Calculated properties

revTPSS run on β-molybdenum digermanide, (001) plane strained biaxially by +1%, remaining dimensions unchanged finished: N(E) within ~0.2 eV of E_F = 0.205 states/eV per atom, average Fermi velocity = 3.926 10⁵ m/s
vdW-DF-cx run on potassium tetrafluoropalladate(II) (I4/mmm) finished: N(E) within ~0.2 eV of E_F = 0.238 states/eV per atom
PBEsol run on ThRu2 (Fd-3m), +2% biaxial strain in the (001) plane (remark: doubtful: the average over energy may be far from the value at the Fermi level itself, and can even change the other way) finished: N(E) within ~0.2 eV of E_F = 1.182 states/eV per atom
PBE run on ZrMoSe5 (zirconium molybdenum selenide) (I4mm) finished: N(E) within ~0.2 eV of E_F = 0.643 states/eV per atom
RPBE run on Ti6GaAs (titanium gallium arsenide) (P-6m2), biaxially strained by -1% in the (0001) plane finished: N(E) within ~0.2 eV of E_F = 0.890 states/eV per atom
WC run on FeTaS4 (iron tantalum sulfide) (P-6m2), (0001) plane strained biaxially by +4.5%, remaining dimensions unchanged finished: N(E) within ~0.2 eV of E_F = 0.701 states/eV per atom, spin polarisation of the electronic states near the Fermi level = -22.47 %, maximum local spin moment = 1.750 μ_B
PBE run on Ca2Cd3As3 (P4mm), on the lattice of Ca2In3As3 finished: N(E) within ~0.2 eV of E_F = 0.446 states/eV per atom
revPBE run on WNbMoTaN4 (Pmm2), +4.5% shear deformation between [100] and [010] finished: N(E) within ~0.2 eV of E_F = 0.398 states/eV per atom
PBEsol run on Mg2GeZnS4 (P4mm), +4.5% shear deformation between [100] and [001] finished: N(E) within ~0.2 eV of E_F = 0.051 states/eV per atom, E_strain = 4.742 meV/atom, shear stress τ = 1.937 GPa
PBEsol run on CoAl2 (P-3m1) finished: N(E) within ~0.2 eV of E_F = 0.604 states/eV per atom, average Fermi velocity = 4.635 10⁵ m/s, spin polarisation of the electronic states near the Fermi level = -5.61 %, Hill-averaged shear modulus G_H = 60.37 GPa, VRH Young's modulus = 155.9 GPa, stiffness matrix element C11 = 199.6 GPa
PBE run on GeGa2Se2Te2 (I-4m2) finished: N(E) within ~0.2 eV of E_F = 0.408 states/eV per atom
LDA run on ordered Mo0.5W0.5N (P-6m2), using the CrWN2 cell parameters finished: N(E) within ~0.2 eV of E_F = 0.440 states/eV per atom, average Fermi velocity = 7.272 10⁵ m/s
PBE run on GaNbS2Se2 (P3m1) finished: N(E) within ~0.2 eV of E_F = 0.787 states/eV per atom
PBEsol run on HfVO4 (Cmmm), +0.8% uniaxial strain along [100] finished: N(E) within ~0.2 eV of E_F = 0.598 states/eV per atom, spin polarisation of the electronic states near the Fermi level = 100 %, maximum local spin moment = 1.020 μ_B, E_strain = 0.757 meV/atom, uniaxial tensile stress (negative in compression) = 2.722 GPa
PBEsol run on TiMoSe2Te2 (P3m1) (remark: doubtful) finished: N(E) within ~0.2 eV of E_F = 0.310 states/eV per atom
rSCAN run on ordered Ta0.8Nb0.2N (P-6m2) finished: N(E) within ~0.2 eV of E_F = 0.034 states/eV per atom
r²SCAN run on Na4RuPtSb4 (sodium ruthenium platinum antimonide) (C2/m), +1.5% [010] uniaxial strain finished: N(E) within ~0.2 eV of E_F = 0.345 states/eV per atom
PBE run on Pb2TiCrO6 (lead titanium chromium oxide) (P4/mmm) finished: N(E) within ~0.2 eV of E_F = 0.315 states/eV per atom, spin polarisation of the electronic states near the Fermi level = 100 %, maximum local spin moment = 1.955 μ_B
PBEsol run on ScTaB2 (scandium tantalum boride) (Pmn21) finished: N(E) within ~0.2 eV of E_F = 0.512 states/eV per atom
PBEsol run on Pb3C2Ge (P3m1), +1.5% [0001] uniaxial strain finished: N(E) within ~0.2 eV of E_F = 0.244 states/eV per atom, E_strain = 1.285 meV/atom, uniaxial tensile stress (negative in compression) = 0.983 GPa
PBE run on PtZrP2Cl2 (P2/m) finished: N(E) within ~0.2 eV of E_F = 0.303 states/eV per atom
PBE run on MnCoP (manganese cobalt phosphide) (P-62m) finished: N(E) within ~0.2 eV of E_F = 0.534 states/eV per atom, maximum local spin moment = 2.686 μ_B
r²SCAN run on NiAs-type molybdenum mononitride (P63/mmc) finished: N(E) within ~0.2 eV of E_F = 0.436 states/eV per atom, average Fermi velocity = 7.386 10⁵ m/s
PBE run on intermetallic Fe3Au (Pm-3m) finished: N(E) within ~0.2 eV of E_F = 1.089 states/eV per atom, spin polarisation of the electronic states near the Fermi level = -72.00 %, Hill-averaged shear modulus G_H = 43.98 GPa, VRH Young's modulus = 119.4 GPa, stiffness matrix element C11 = 156.5 GPa, stiffness matrix element C12 = 130.3 GPa